bare TiN(100), surface Ti atom (bonded to 5 N, and to O of the adsorbate; level with the adsorbate-free surface's top heavy atom) beside intact adsorbed N2O, coverage 0.86 per nm² by r2SCAN+rVV10 (remark: at best metastable, as a reacted form is lower) → distance from Ti to its nearest bonded N neighbour 2.08 Å, longest Ti–N bond 2.20 Å, Ti–O bond length to the adsorbate 2.14 Å